Computed values

r2SCAN+rVV10//rev-vdW-DF2 gives the reaction NiCp(NO)* → Ni(Cp)* + NO* on Ni-terminated δ-Ni2Si(100) (axes b < a < c) (remark: the same calculation in rev-vdW-DF2 missed its lab check) an activation barrier from the adsorbed reactant of 0.67 eV and an energy of the transition state relative to the gas-phase reactant of -2.60 eV. PBE0-D3(BJ)/SMD//B3LYP-D4 gives the cleavage of the Si–N bond of the silicon nitride cluster model Si(NHSiH3)2F-NHSiH3 by HF in aqueous solution (explicit solvation by 3 further H2O, 1 mol dm⁻³ etchant, by an associative mechanism) (remark: this method missed its lab check) a Gibbs energy of the reactant complex relative to the separated reactants (25 °C) of 26.9 kJ/mol, a Gibbs energy of the first transition state relative to the separated reactants (Si-F forms and 2 H transfers, 25 °C) of 51.3 kJ/mol, a Gibbs energy of the first intermediate relative to the separated reactants (adduct, 25 °C) of 32.3 kJ/mol, a Gibbs energy of the second intermediate relative to the separated reactants (adduct, 25 °C) of -1.3 kJ/mol, a Gibbs energy of the third transition state relative to the separated reactants (Si-N breaks, 25 °C) of 10.7 kJ/mol and a Gibbs energy of the product complex relative to the separated reactants (25 °C) of -16.2 kJ/mol. HSE06 on r2SCAN geometries predicts that an O atom (neighbours Ga at 1.80 Å (which has 3 O), Ga at 1.96 Å (4 O), Zn at 2.13 Å (5 O); 2.98 Å from the defect) at an O vacancy holding one H (charge -1; as H on metal; the missing O was bonded to 2 In, 1 Ga and 1 Zn; nearest metals Zn at 1.9 Å, Ga at 2.0 Å, In at 2.6 Å, In at 2.8 Å and Ga at 3.2 Å) in low-density non-crystalline InGaZnO4 (mass density 5.53 g/cm³) (remark: such values missed their lab check; a learned potential made the glass; metals trap two of the electrons, and in HSE06 such forms are almost never as stable as charge +1) has a quadrupole coupling C_Q of ¹⁷O of 4.76 MHz and a field-gradient asymmetry η of 0.83. HSE06 on r2SCAN geometries predicts that an O atom (bonded to 4 In; 3.12 Å from the defect) at interstitial H (charge -1; as H on metal; nearest metals In at 1.8 Å, In at 2.0 Å, In at 2.5 Å, In at 3.3 Å and In at 3.7 Å) in a-In2O3 (remark: such values missed their lab check; a learned potential made the glass; usually not the lowest form at this charge) has a quadrupole coupling C_Q of ¹⁷O of 2.53 MHz. PBEsol predicts that yttrium- and titanium-doped Pca2_1 Hf0.5Zr0.5O2 with the two dopants on 6.25% and 3.12% of the cation sites respectively and 1.56% of the O sites vacant for charge compensation (zero stress, one Zr15Hf14Y2TiO63 special quasirandom structure (SQS)) (remark: not checked against measurements) has a lattice constant a of 5.238 Å, a lattice constant b of 5.055 Å and a lattice constant c of 5.081 Å. r²SCAN predicts that the SnS-type GeSe monolayer (at +4% biaxial strain, in a form with the polar displacement turned along the zigzag axis, on the polar form's lattice) (remark: not checked against measurements) has an energy relative to the polar form of 828.66 meV per 4-atom cell. ωB97M-V/SMD//B3LYP-D4 with 12 explicit outer waters gives aqueous [MoO3(OH)]⁻ (tetrahedral, singlet) a mean total intrinsic atomic orbital charge on the outer waters of -0.21 e. RPBE//rev-vdW-DF2 gives Cl4 Zr1 in P2/c, #13 (remark: not checked against measurements; has imaginary modes) an energy of formation of -1.76 eV/atom. In the lab, it shows a formation enthalpy of -980.52 kJ/mol (polycrystal, 298.15 K, chlorination calorimetry). ωB97M-V//r2SCAN+rVV10 gives the reaction [C5H7O2]* + Hf(MeCp)2Me(OMe) → Me* + [C5H7O2]Hf(MeCp)2(OMe)* (Hf(MeCp)2Me(OMe) = methoxo(methyl)bis(methylcyclopentadienyl)hafnium) at a full inhibitor layer of acetylacetone (enol) (bound by Hacac + OH* → C5H7O2* + H2O; 3.3 per nm²), less one molecule per cell, on amorphous HfO2 with 6.7 OH/nm² (simulation cell cross-section 1.19 nm²) (remark: not checked against measurements; a product has no bond to the surface, and might desorb; one patch of a glass that a learned potential made) a reaction energy (from the separated reactants to the adsorbed products) of 0.24 eV. HSE06 on r2SCAN+rVV10 geometries gives polar orthorhombic (Pca21) Hf0.5Zr0.5O2 with Mn on 3.12% of the cation sites and compensating vacancies on 1.56% of the O sites (σ = 0, Zr16Hf15MnO63 SQS (one configuration), homogeneous P reversal through Pbcm, O anions traversing the metal planes) a calculated band gap (at the transition state) of 3.68 eV. optB88-vdW//PBE0-D3(BJ) predicts that the gas-phase reaction Al(CH3CH(CH2)CH3)I2 → Al(CH3)I2 + CH3CHCH2 (remark: not checked against measurements) has a reaction enthalpy at 298 K of 74.6 kJ/mol. LC-ωPBE-D3(BJ)/SMD//B3LYP-D4 gives the reaction of the H2PO4⁻ anion with Ti(OH)3–OTi(OH)3 (model compound for TiO2) that cleaves the Ti–O linkage in water (3 further explicit waters, etchant at 1 mol/L, a second alternative to the lowest path found, a path on which the metal first binds the new group) (remark: this method missed its lab check; the metal has fewer neighbors than in many solids, so may react far more easily than its film; the metal may hold too few waters; ωB97M-V's barriers on metals are below measured ones; forms with a further bridge, which can be much lower, were left out) a Gibbs energy barrier at 25 °C (largest rise from the reactants or any minimum reached first) of 56.7 kJ/mol. CCSD(T)//ωB97X-D3(BJ) predicts that the electron-induced heterolytic cleavage AgCl(CO) → Ag(CO)⁺ + Cl⁻ in the gas phase (remark: not checked against measurements) has a thermochemical threshold energy at 0 K of 7.20 eV. scalar-relativistic r2SCAN predicts that the rubidium–rhenium neutral-atom pair in isolation (spin treatment: unrestricted, state: lowest found) has an expectation value of S² (0.35 Å apart) of 2.04, an expectation value of S² (0.4 Å apart) of 0.00, an expectation value of S² (0.45 Å apart) of 0.00, an expectation value of S² (0.5 Å apart) of 0.00, an expectation value of S² (0.6 Å apart) of 0.00 and an expectation value of S² (0.7 Å apart) of 0.00. r2SCAN+rVV10//rev-vdW-DF2 predicts that Rh(211): cyclo[C(CHCH)CCHCHCH]* → cyclo[C(CCH)CCHCHCH]* + H* (remark: not checked against measurements; the slab's lower magnetic state isn't used) has a reaction energy (each species adsorbed separately) of -0.31 eV. HSE06-D3(BJ)//r2SCAN+rVV10 predicts that the reaction Al* + 3 F* + 2 Ga(NMe2)3(g) → Al vacancy + AlF(NMe2)2(g) + 2 GaF(NMe2)2(g) at a top Al atom (originally bonded to 3 F and 3 O) on fluorinated α-Al2O3(0001), with 10.2 F per nm² (in a rebuilt form of the surface, 1.37 nm² cell) (remark: r2SCAN+rVV10 missed its lab check on which materials etch; the starting site has a lower form; the surface has many rebuilt forms, and lower ones may exist) has an overall reaction energy per atom removed of 5.05 eV. LAK on r2SCAN geometries predicts that a Zn atom (bonded to 5 O; to 4 O without the defect; 3.62 Å from the defect) at an O vacancy holding one H (charge +1; as H on metal; the missing O was bonded to 1 In and 2 Ga; nearest metals Ga at 1.8 Å, In at 2.2 Å, Ga at 2.9 Å, Ga at 3.4 Å and Ga at 3.6 Å) in a-InGaZnO (In:Ga:Zn = 2:3:1) (remark: such values missed their lab check; a learned potential made the glass; includes a lasting rearrangement of the glass) has a quadrupole coupling C_Q of ⁶⁷Zn of -13.4 MHz. ωB97M-V/C-PCM//B3LYP-D4 gives the aqueous cleavage of the Sn-O bond of Sn(OH)3-OSn(OH)3 (a cluster model of SnO2) by OH⁻ (6 further explicit waters, etchant at 1 mol/L, hydrolysis) (remark: this method missed its lab check; in ωB97M-V/SMD it lies below a neighboring minimum, so is no barrier from that side; includes the metal's uptake of water; the metal may hold too few waters; forms with a further bridge, which can be much lower, were left out) a Gibbs energy of the transition state relative to the separated reactants (Sn-O breaks, 25 °C) of -143.0 kJ/mol. transition-state theory on r2SCAN+rVV10 gives the reaction Ru(chd)(CO)3 → Ru(chd)(CO)2* + CO* (Ru(chd)(CO)3 = tricarbonyl(1,3-cyclohexadiene)ruthenium) at a full inhibitor layer of pyridine (bound by pyridine → pyridine*; 2.5 per nm²), less one molecule per cell, on Ru(0001) (clean surface) (1.57 nm² supercell, gas pressure 10 Pa) (remark: not checked against measurements; from a constrained structure, not a true saddle; other bonds change too; with estimated vibrations) a Arrhenius activation energy of the reaction from the adsorbed state (250 °C) of 0.02 eV, a log10 of the prefactor of the reaction from the adsorbed state in s⁻¹ (250 °C) of 13.1, a log10 of the rate constant of the reaction from the adsorbed state in s⁻¹ (250 °C) of 12.9, a log10 of the reverse rate constant in s⁻¹ (250 °C) of 7.1 and a log10 of the reaction probability per collision (250 °C) of 0.0. ωB97M-V//ωB97X-D3(BJ) predicts that the gas-phase dissociation HfCpH3⁻ → HfCpH2⁻ + H (remark: not checked against measurements; a ground state's spin is unsure) has a dissociation energy at 0 K of 3.35 eV. r2SCAN+rVV10 predicts that wurtzite GaN with Zn on 25% of the cation sites and Si on 25% of the cation sites (stress-free, one quasi-random Ga24Zn12Si12N48 cell, uniform polarization reversal through the layered hexagonal structure) has a volume per cation site (at the transition state) of 21.27 Å³, a c/a ratio (at the transition state) of 1.427 and a calculated band gap (at the transition state) of 1.47 eV. ωB97M-V/SMD//B3LYP-D4 with 12 explicit outer waters predicts that [CrF(H2O)5]2+ (solvent: water) (octahedral, spin multiplicity 4) has a total intrinsic atomic orbital charge on the outer waters of 0.75 e. LAK on r2SCAN geometries predicts that an O atom (neighbours Ga at 1.86 Å (which has 5 O), Ga at 1.89 Å (3 O), Zn at 1.90 Å (4 O); 3.34 Å from the defect) at an O vacancy holding one H (charge 0; as H on metal; the missing O was bonded to 3 Ga; nearest metals Ga at 1.7 Å, Ga at 2.2 Å, Ga at 2.4 Å, Ga at 3.1 Å and Zn at 3.5 Å) in amorphous oxide of Ga and Zn in the atomic ratio 5:1 (remark: a learned potential made the glass; this form is never the stable one in HSE06) has a net s spin on the atom (in its PAW sphere) of 0.008 electrons and a net p spin on the atom (in its PAW sphere) of 0.076 electrons. DD-RSH-CAM predicts that Mo on Zr's site in Pb2ZrTiO6 in R3m (remark: less sure for a partly filled d or f shell; a charge may not be stable) has a transition level above valence band (+1/0) of 2.61 eV, a transition level below conduction band (+1/0) of 1.78 eV, a transition level above valence band (0/-1) of 2.63 eV and a transition level below conduction band (0/-1) of 1.76 eV. RPBE ΔSCF on r2SCAN+rVV10 geometries gives a C atom (bonded to 3 H and N; one of 9 alike) of intact adsorbed Ta(NMe2)5 on bare Mo(110) slab (coverage = 0.89/nm2) (remark: not checked against measurements; partly dissociated, with a bond stretched by over 18%; at best metastable, as a reacted form is lower) a core-level C 1s binding-energy shift (relative to C bonded to 3 H and N in gaseous Ta(NMe2)5, after adding the adsorbate-free surface's work function) of -0.63 eV. PBEsol predicts that Pca2₁ ZrO2 with 6.25% Si on the cation sites ((001) epitaxial film, biaxial strain of -1%, alloy modelled by one Zr30Si2O64 SQS, spatially uniform switching via a tetragonal structure) (remark: the same calculation in r2SCAN+rVV10 missed its lab check; real films switch at far lower fields) has an intrinsic coercive field from the path's steepest slope (forward) of 7.8 MV/cm and an intrinsic coercive field from the path's steepest slope (backward) of 14.4 MV/cm. PBEsol + Boltzmann transport with a constant mean free path predicts that ScPd in Pm-3m (r2SCAN structure) (remark: not checked against measurements) has a transverse orbital magnetoresistance Δρ/ρ (averaged over three axes, with field times mean free path at 100 T nm) of 0.51 %, a transverse orbital magnetoresistance Δρ/ρ (averaged over three axes, with field times mean free path at 1000 T nm) of 14 %, a longitudinal orbital magnetoresistance Δρ/ρ (averaged over three axes, with field times mean free path at 100 T nm) of 0.37 % and a longitudinal orbital magnetoresistance Δρ/ρ (averaged over three axes, with field times mean free path at 1000 T nm) of 9.0 %. r2SCAN+rVV10 gives polar orthorhombic (Pca21) Hf0.5Zr0.5O2 with Cr on 12.5% of the cation sites and compensating vacancies on 3.12% of the O sites (zero stress, one Hf14Zr14Cr4O62 special quasirandom structure (SQS)) a volume per cation site of 33.09 Å³, a mean polar displacement of the anions from their fluorite sites of 0.237 Å and a net spin moment of the cell (from a start with parallel spins) of 12 μB. ωB97M-V//ωB97X-D3(BJ) predicts that the gas-phase dissociation Co(CO)(NO)(NCMe)⁻ → Co(CO)(NCMe)⁻ + NO (NCMe: acetonitrile) (remark: not checked against measurements; spin-contaminated; a ground state's spin is unsure; the ion is at best metastable) has a dissociation energy at 0 K of 1.40 eV. optB88-vdW//rev-vdW-DF2 gives the reaction NbCl5(g) + 2 SiCl4(g) + 13/2 H2(g) → NbSi2(s) + 13 HCl(g) (remark: this method missed its lab check, putting depositions too far uphill) an electronic reaction energy of 8.77 eV, a reaction free energy with each gas at 1 bar (200 °C) of 6.15 eV, a reaction free energy with each gas at 1 bar (300 °C) of 5.60 eV and a reaction free energy with each gas at 1 bar (400 °C) of 5.06 eV. PBEsol gives a 6-atom Au cluster on bare WC(0001), ending in W (unreacted with the surface) (remark: the same calculation in r2SCAN+rVV10 missed its lab check; a larger cell may hold a lower, longer shape) an energy of the heaped or upright form less the flat-lying form of 0.76 eV. LAK on r2SCAN geometries gives the 36 Zn atoms in a-InGaZnO (In:Ga:Zn = 5:1:6) (quenched structure 4, no defects) (remark: such values missed their lab check; a learned potential made the glass) a mean size of the quadrupole coupling C_Q of ⁶⁷Zn (over all) of 20.4 MHz, a mean size of the quadrupole coupling C_Q of ⁶⁷Zn (over the 28 bonded to 4 O) of 20.8 MHz and a mean size of the quadrupole coupling C_Q of ⁶⁷Zn (over the 8 bonded to 5 O) of 19.0 MHz.